DFT results

* 3C-SiC (F-43m), Cr on C's site, charge +2, 2 unpaired electrons, Cr relaxed off the site, like an interstitial beside a vacancy: HSE06 (remark: from a small supercell, whose images affect the defect strongly; the force constants are rough) minimum principal value of the onsite force-constant tensor Φ_ii of the chromium atom 14.4 eV/Å², middle eigenvalue of the on-site force-constant matrix of Cr 27.1 eV/Å², maximum principal value of the onsite force-constant tensor Φ_ii of the chromium atom 29.7 eV/Å²
* AlN (aluminium nitride), Cr atom occupying an Al lattice site (Cr_Al), charge q = 0, 2S = 3: PBEsol (remark: from a small supercell, whose images affect the defect strongly; the force constants are rough; sensitive to a small gap between the defect's levels) minimum principal value of the onsite force-constant tensor Φ_ii of the chromium atom 15.0 eV/Å², middle eigenvalue of the on-site force-constant matrix of Cr 15.9 eV/Å², maximum principal value of the onsite force-constant tensor Φ_ii of the chromium atom 19.9 eV/Å²